formula	space group	system	theory	result
cubic La4As3	I-43d	-	DFT (r2SCAN)	superconducting transition temperature for μ* = 0.10 6.8 K; superconducting transition temperature for μ* = 0.16 4.3 K
triclinic La4As2O4S5	P1	mobile electrons	HSE06 with spin–orbit coupling	Seebeck coefficient (1e+18 cm⁻³ doping, 600 K) -726 μV K⁻¹; Seebeck coefficient (1e+19 cm⁻³ doping, 600 K) -527 μV K⁻¹; Seebeck coefficient (1e+20 cm⁻³ doping, 600 K) -329 μV K⁻¹; Seebeck coefficient (1e+21 cm⁻³ doping, 600 K) -129 μV K⁻¹